## Ti3VGa2N2 in P3m1, (10-11) surface
r²SCAN results
surface formation energy: 1.92 J/m^2

## BaRh2Si9 in C2/c, (001) surface
r²SCAN results
surface formation energy: 1.23 J/m^2